Computed values

HSE06 run on α-quartz silica (P3221), P atom occupying a Si lattice site next to an As atom occupying a Si lattice site, charge -1, spin 1/2, about C1 symmetry, nucleus: O with 1 Si at 1.59 Å and 1 As at 1.82 Å, 1.82 Å from the atom with the most spin (remark: this charge is never the stable one) finished: net p spin on the atom (in its PAW sphere) = 0.025 electrons
HSE06 run on monoclinic hafnia, interstitial Ru atom, charge +3, spin 1/2, about Ci symmetry, nucleus: O with 1 Ru at 1.98 Å and 3 Hf at 2.19 to 2.22 Å, 1.98 Å from the atom with the most spin, mean of 2 alike finished: net p spin on the atom (in its PAW sphere) = 0.045 electrons